Calculated properties

ZrKNTe (space group P4/nmm) by r2SCAN → magnetic moment 0.00 μB per atom
CaMg3Te4O12 (space group P-1) by r2SCAN → magnetic moment 0.00 μB per atom
Ra4Sb3 (space group I-43d) by PBEsol → bulk modulus 28 GPa
ZnLi2F4 (space group P4122) by r2SCAN → bulk modulus 67 GPa
Ni6AcLa2B6C3 (space group Fmmm) by r2SCAN → bulk modulus 169 GPa
(100)-oriented Hf2CsB6 surface (space group Pbcm) by r2SCAN → work function 2.03 eV
NaSi13C12H9 (space group P1) by HSE06 → computed least direct gap 3.40 eV
V2O5 (space group Pnma) by HSE06+D3 → formation energy -2.22 eV per atom; vs expt.: V2O5 (Pmmn): formation enthalpy = -370.6 kcal/mol (298.15 K)
Ga2Ni7O10 (space group P-1) by HSE06 → computed band gap 3.91 eV
(130)-oriented RhNi2Y3Sb3 surface (space group Imm2), without spin polarization by PBEsol → surface energy 1.27 J/m²
GeB2O4 (space group R-3) by r2SCAN → magnetic moment 0.00 μB per atom
GaNiCoMn (space group P42/mmc) by r2SCAN → volume 11.8 Å³ per atom
(001)-oriented Al2Ru2Ta surface (space group I4/mmm) by the study of adsorption in HSE06 (starting from r2SCAN's structures) → adsorption energy of H by HSE06 -0.62 eV, adsorption energy of CO by HSE06 -1.44 eV, adsorption energy of H less that of CO by HSE06 0.82 eV
(10-1)-oriented Hf4SbN4Te surface (space group P2/m) by r2SCAN → work function 4.84 eV
(011)-oriented InBiCs2S4 surface (space group P2/c) by r2SCAN+rVV10 → surface energy 0.32 J/m²
CuSrSbS3 (space group Pmn21) by an optimally tuned hybrid (PBE-based, with a spin-orbit correction) → computed excess of the least direct gap over the band gap, by the optimally tuned hybrid 0.00 eV
ordered Hf0.5Zr1.5Fe3Al (space group Cm) by r2SCAN → largest atomic moment 2.62 μB, magnetisation 0.66 T, size of the spin polarisation at Fermi level 9 %, lead of parallel spins over the best other order 22 meV per magnetic atom
Ba3V6O19 (space group P1) by r2SCAN → volume 15.3 Å³ per atom
HfNiGe (space group F-43m) by r2SCAN+rVV10 → computed band gap 0.73 eV
Ir3Ru (space group P63/mmc) by r2SCAN → volume 14.1 Å³ per atom
ordered Hg0.25Cd0.75In2Se4 (space group P-42m) by r2SCAN → electronic permittivity by r2SCAN 6.91
Hg10GeTcSe4S8 (space group P1) by r2SCAN+rVV10 → volume 25.7 Å³ per atom
Al2Ru3Ti (space group P-3m1), slab: large by r2SCAN → adsorption energy of F by r2SCAN -1.46 eV
(0001)-oriented ordered Hg0.25Cd0.75ClF surface (space group P-3m1) by HSE06, as a correction to r2SCAN+rVV10 (remark: the crystal distorts in a learned potential) → ionisation energy by HSE06 8.51 eV, electron affinity by HSE06 at the most stable face 4.89 eV